Simulation summary

orthorhombic LiZnI3 (#36) by the study of doping limits (r2SCAN+rVV10, against HSE06's band edges) -> n-type doping limit below the CBM 1.55 eV, E_pin(p-type) − E_VBM 0.52 eV
defect chalcopyrite ZnGa2Te4 by the study of doping limits (r2SCAN, against HSE06's band edges) -> n-type doping limit below the CBM 0.599 eV, E_pin(p-type) − E_VBM 0.38 eV
rhombohedral CdGa4As4S (#160) by the study of doping limits (r2SCAN, against HSE06's band edges) -> n-type doping limit below the CBM -0.18 eV, E_pin(p-type) − E_VBM -0.22 eV, min(n-type doping limit below CBM, p-type doping limit above VBM) -0.22 eV
ilmenite-type MgGeO3 by the study of doping limits (r2SCAN, against HSE06's band edges) -> n-type doping limit below the CBM 1.16 eV, E_pin(p-type) − E_VBM 1.99 eV
cubic double perovskite Ba2ZnWO6 by the study of doping limits (r2SCAN, against HSE06's band edges) -> n-type doping limit below the CBM 0.58 eV, E_pin(p-type) − E_VBM 1.38 eV
tetragonal CuHg2GaSe4 (#82) by the study of doping limits (r2SCAN, against HSE06's band edges) -> n-type doping limit below the CBM -0.37 eV, E_pin(p-type) − E_VBM 0.17 eV
tetragonal ZnAl2Te4 (#82) by the study of doping limits (r2SCAN, against HSE06's band edges) -> n-type doping limit below the CBM 0.64 eV, E_pin(p-type) − E_VBM 0.53 eV, min(n-type doping limit below CBM, p-type doping limit above VBM) 0.53 eV
tetragonal BeCdSn2P4 (#82) by the study of doping limits (r2SCAN, against HSE06's band edges) -> n-type doping limit below the CBM 0.146 eV, E_pin(p-type) − E_VBM 0.22 eV
tetragonal Ga2SiTe (#122) by the study of doping limits (r2SCAN, against HSE06's band edges) -> n-type doping limit below the CBM 0.49 eV, E_pin(p-type) − E_VBM 0.06 eV, min(n-type doping limit below CBM, p-type doping limit above VBM) 0.06 eV
tetragonal Cd4ZnTe5 (#119) by the study of doping limits (r2SCAN+rVV10, against HSE06's band edges) -> n-type doping limit below the CBM -0.12 eV, E_pin(p-type) − E_VBM -0.31 eV
Bi2GeSe4 (R3m) by the study of doping limits (r2SCAN+rVV10, against HSE06's band edges) -> n-type doping limit below the CBM 0.36 eV, E_pin(p-type) − E_VBM 0.34 eV
triclinic In4Se5S (#1) by the study of doping limits (r2SCAN, against HSE06's band edges) -> n-type doping limit below the CBM -0.55 eV
triclinic Al17O21N3 (#1) by the study of doping limits (r2SCAN, against HSE06's band edges) -> n-type doping limit below the CBM 1.50 eV, E_pin(p-type) − E_VBM 3.18 eV
ScInO3 (R-3) by the study of doping limits (r2SCAN, against HSE06's band edges) -> n-type doping limit below the CBM 0.34 eV, E_pin(p-type) − E_VBM 0.95 eV
hexagonal RbScS2 (#194) by the study of doping limits (r2SCAN, against HSE06's band edges) -> n-type doping limit below the CBM -0.40 eV, E_pin(p-type) − E_VBM -0.18 eV
orthorhombic InAsSe (#62) by the study of doping limits (r2SCAN+rVV10, against HSE06's band edges) -> n-type doping limit below the CBM -0.09 eV, E_pin(p-type) − E_VBM -0.11 eV
monoclinic ZnBe2Te3 (#9) by the study of doping limits (r2SCAN, against HSE06's band edges) -> n-type doping limit below the CBM 0.87 eV, E_pin(p-type) − E_VBM -0.80 eV, larger of the doping-limit offsets E_C − E_lim(n) and E_lim(p) − E_V 0.87 eV
NaTmS2 (R-3m) by the study of doping limits (r2SCAN+rVV10, against HSE06's band edges) -> n-type doping limit below the CBM -0.52 eV, E_pin(p-type) − E_VBM 0.40 eV, larger of the doping-limit offsets E_C − E_lim(n) and E_lim(p) − E_V 0.40 eV
tetragonal AgGaS2 by the study of doping limits (r2SCAN+rVV10, against HSE06's band edges) -> n-type doping limit below the CBM 0.72 eV, E_pin(p-type) − E_VBM -0.14 eV
Sr2CaMoO6 (P21/c) by the study of doping limits (r2SCAN, against HSE06's band edges) -> n-type doping limit below the CBM -0.57 eV, E_pin(p-type) − E_VBM 1.72 eV
wurtzite-derived ZnSiN2 by the study of doping limits (r2SCAN, against HSE06's band edges) -> n-type doping limit below the CBM 0.75 eV, E_pin(p-type) − E_VBM 1.45 eV, min(n-type doping limit below CBM, p-type doping limit above VBM) 0.75 eV
Sn4GeTe4Se (R3m) by the study of doping limits (r2SCAN+rVV10, against HSE06's band edges) -> n-type doping limit below the CBM 0.591 eV, E_pin(p-type) − E_VBM -0.74 eV
sulvanite-type Cu3NbTe4 by the study of doping limits (r2SCAN, against HSE06's band edges) -> n-type doping limit below the CBM 0.03 eV, E_pin(p-type) − E_VBM -0.31 eV, min(n-type doping limit below CBM, p-type doping limit above VBM) -0.31 eV
monoclinic RhSb2 (#14) by the study of doping limits (r2SCAN, against HSE06's band edges) -> n-type doping limit below the CBM -1.23 eV, E_pin(p-type) − E_VBM -0.86 eV